Computed values

Task: estimate the HSE06 result for a substitutional iron impurity at the aluminum site (Fe_Al) in α-Al2O3 (space group R-3c) (charge +1, spin 1, about C1 symmetry, nucleus: Al with 6 O at 1.84 to 1.99 Å, 2.81 Å from the atom with the most spin) (remark: the isotropic part lacks core polarization).
Answer: isotropic ²⁷Al hyperfine coupling a 5.77 MHz and axial ²⁷Al hyperfine coupling b (A∥ = a + 2b) 1.16 MHz